First-principles data

AgCu6 intermetallic (R-3, no. 148), (11-20) facet, slab thickness = 6.8 Å
functional: r2SCAN+SOC
DOS near EF (about ±0.2 eV): 0.331 states/eV per atom

C11b Cr2Al (I4/mmm, no. 139), Ir substitutional on Al, 1 in every 9 substituted
functional: DFT-LDA
remark: doubtful: it includes the strain energy of another functional's geometry
substitutional energy: 0.41 eV